First-principles data

NiIr2F8 (C2/m) was studied in r²SCAN+U shifted to the HSE06 gap, where its refractive index at 589 nm (along b) equals 2.01, its refractive index at 589 nm (at 15° from c) equals 2.41 and its refractive index at 589 nm (at 33° from a) equals 3.13.
ZnBeTe₂ (Cm, No. 8) was studied in r²SCAN+rVV10 shifted to the HSE06 gap, where its refractive index at 589 nm (along b) equals 2.82, its refractive index at 589 nm (at 20° from c) equals 2.84 and its refractive index at 589 nm (at 48° from a) equals 2.87.
Ca₂LuSbO₆ (C2/m, No. 12) was studied in r²SCAN shifted to the HSE06 gap, where its refractive index at 589 nm (along b) equals 1.90, its refractive index at 589 nm (nearly perpendicular to the bc plane) equals 1.90 and its refractive index at 589 nm (at 3° from c) equals 1.92.
KCeF₄ (Pnma, No. 62) was studied in r²SCAN+U shifted to the HSE06 gap, where its refractive index at 589 nm (along a) equals 1.50, its refractive index at 589 nm (along b) equals 1.51 and its refractive index at 589 nm (along c) equals 1.50.
Within r²SCAN+rVV10 shifted to the HSE06 gap, Rb₂NaVSe₄ (Fddd, No. 70) is found to have a refractive index at 589 nm (along a) of 2.57, a refractive index at 589 nm (along b) of 2.50 and a refractive index at 589 nm (along c) of 2.46.
Within r²SCAN+rVV10 shifted to the HSE06 gap, C₄H₈Br₄O₂Sn (Pbcn, No. 60) is found to have a refractive index at 589 nm (along a) of 1.92, a refractive index at 589 nm (along b) of 1.83 and a refractive index at 589 nm (along c) of 1.86.
Within r²SCAN+rVV10 shifted to the HSE06 gap, C₃₀H₃₆S₄ (P1̄, No. 2) is found to have a refractive index at 589 nm (at 38° from c) of 1.63, a refractive index at 589 nm (at 8° from b) of 2.13 and a refractive index at 589 nm (at 39° from a) of 3.45.
Within r²SCAN shifted to the HSE06 gap+SOC, Sr₂PbV₂O₈ (R3m, No. 160) is found to have a refractive index at 589 nm (across c) of 2.17 and a refractive index at 589 nm (along c) of 2.20.
Within r²SCAN+rVV10 shifted to the HSE06 gap, C₁₃H₁₄O₃S (P1̄, No. 2) is found to have a refractive index at 589 nm (at 5° from a) of 1.61, a refractive index at 589 nm (at 24° from b) of 1.85 and a refractive index at 589 nm (at 10° from c) of 1.93.
Within r²SCAN+rVV10 shifted to the HSE06 gap, Li2CeBr6 (P-31c) is found to have a refractive index at 589 nm (across c) of 2.16 and a refractive index at 589 nm (along c) of 2.07.
Within r²SCAN+U shifted to the HSE06 gap, La₂NiPtO₆ (C2/m, No. 12) is found to have a refractive index at 589 nm (along b) of 2.37, a refractive index at 589 nm (at 20° from a) of 2.38 and a refractive index at 589 nm (at 15° from c) of 2.44.
Ba₄RhAsBr₂ (P2/m, No. 10) was studied in r²SCAN+rVV10 shifted to the HSE06 gap, where its refractive index at 589 nm (along b) equals 3.41, its refractive index at 589 nm (at 30° from c) equals 3.39 and its refractive index at 589 nm (at 11° from a) equals 3.97.
Within r²SCAN+rVV10 shifted to the HSE06 gap, C₁₆H₁₄O₅ (P1̄, No. 2) is found to have a refractive index at 589 nm (at 34° from c) of 1.53, a refractive index at 589 nm (at 49° from a) of 2.16 and a refractive index at 589 nm (at 42° from b) of 3.03.
ZnTaO3F (P-1) was studied in r²SCAN shifted to the HSE06 gap, where its refractive index at 589 nm (at 36° from b) equals 1.83, its refractive index at 589 nm (at 37° from a) equals 1.88 and its refractive index at 589 nm (at 12° from c) equals 1.99.
Within r²SCAN+rVV10 shifted to the HSE06 gap, Ag₂TeSe₂S (Cc, No. 9) is found to have a refractive index at 589 nm (at 48° from c) of 3.70, a refractive index at 589 nm (along b) of 3.92 and a refractive index at 589 nm (at 28° from a) of 5.18.
Within r²SCAN shifted to the HSE06 gap, Na₂Ca₂NpO₆ (C2/m, No. 12) is found to have a refractive index at 589 nm (perpendicular to the ab plane) of 1.76, a refractive index at 589 nm (along a) of 1.85 and a refractive index at 589 nm (along b) of 1.89.
HgCdCl2 (R-3m) was studied in r²SCAN+rVV10 shifted to the HSE06 gap, where its refractive index at 589 nm (across c) equals 2.29 and its refractive index at 589 nm (along c) equals 1.95.
Mg₂ScPaN₄ (P2/m, No. 10) was studied in r²SCAN shifted to the HSE06 gap, where its refractive index at 589 nm (nearly perpendicular to the bc plane) equals 2.51, its refractive index at 589 nm (along b) equals 2.71 and its refractive index at 589 nm (at 9° from c) equals 2.72.
Ca₂B₆O₁₁ (P2₁/c, No. 14) was studied in r²SCAN shifted to the HSE06 gap, where its refractive index at 589 nm (at 28° from c) equals 1.61, its refractive index at 589 nm (at 50° from a) equals 1.66 and its refractive index at 589 nm (along b) equals 1.67.
HgCdNiF₆ (P3̄1c, No. 163) was studied in r²SCAN+U shifted to the HSE06 gap, where its refractive index at 589 nm (across c) equals 1.67 and its refractive index at 589 nm (along c) equals 1.62.
Within r²SCAN shifted to the HSE06 gap, BaAl₂O₄ (Ama2, No. 40) is found to have a refractive index at 589 nm (along a) of 1.68, a refractive index at 589 nm (along b) of 1.69 and a refractive index at 589 nm (along c) of 1.68. Measurements on BaAl2O4 (P63) find a refractive index of 1.683 (at 589 nm).
Within r²SCAN+rVV10 shifted to the HSE06 gap, C₈H₈NO₉Pr (P1̄, No. 2) is found to have a refractive index at 589 nm (at 36° from a) of 1.62, a refractive index at 589 nm (at 27° from b) of 1.87 and a refractive index at 589 nm (at 52° from c) of 1.94.
Within r²SCAN shifted to the HSE06 gap, CsCrTeO₆ (P312, No. 149) is found to have a refractive index at 589 nm (across c) of 2.13 and a refractive index at 589 nm (along c) of 1.96.
Within r²SCAN+rVV10 shifted to the HSE06 gap, C₆H₁₅NO₄ (P3̄, No. 147) is found to have a refractive index at 589 nm (across c) of 1.59 and a refractive index at 589 nm (along c) of 1.60.
Within r²SCAN+rVV10 shifted to the HSE06 gap, TbBrCl₂ (C2/m, No. 12) is found to have a refractive index at 589 nm (at 16° from c) of 1.79, a refractive index at 589 nm (at 35° from a) of 1.82 and a refractive index at 589 nm (along b) of 1.84.
Within r²SCAN shifted to the HSE06 gap, BaSr₂ZnO₄ (Cmcm, No. 63) is found to have a refractive index at 589 nm (along a) of 1.94, a refractive index at 589 nm (along b) of 1.93 and a refractive index at 589 nm (along c) of 1.90.
CmAsO3 (P21/m) was studied in r²SCAN shifted to the HSE06 gap, where its refractive index at 589 nm (at 12° from c) equals 2.21, its refractive index at 589 nm (along b) equals 2.23 and its refractive index at 589 nm (at 27° from a) equals 2.26.
Within r²SCAN shifted to the HSE06 gap, Fr₂AmF₆ (P3̄m1, No. 164) is found to have a refractive index at 589 nm (across c) of 1.59 and a refractive index at 589 nm (along c) of 1.56.
Within r²SCAN shifted to the HSE06 gap, RbUO2(AsO4) (C2/c) is found to have a refractive index at 589 nm (along c) of 1.67, a refractive index at 589 nm (along b) of 1.70 and a refractive index at 589 nm (perpendicular to the bc plane) of 1.74.
Within r²SCAN+rVV10 shifted to the HSE06 gap, C₇H₆NNaO₃S₂ (P2₁2₁2₁, No. 19) is found to have a refractive index at 589 nm (along a) of 1.76, a refractive index at 589 nm (along b) of 2.03 and a refractive index at 589 nm (along c) of 1.91.
AsI₃ (P3̄1m, No. 162) was studied in r²SCAN shifted to the HSE06 gap+SOC, where its refractive index at 589 nm (across c) equals 3.94 and its refractive index at 589 nm (along c) equals 3.39. In the lab, AsI3 (D0_5 type, R-3) shows a refractive index of 2.23 (single crystal, along c). In the lab, AsI3 (hexagonal, R-3) shows a refractive index of 2.59 (at 589 nm, in the basal plane, approximate).
TlNpCl5 (C2/c) was studied in r²SCAN+rVV10 shifted to the HSE06 gap, where its refractive index at 589 nm (at 19° from c) equals 1.87, its refractive index at 589 nm (along b) equals 1.95 and its refractive index at 589 nm (at 44° from a) equals 1.97.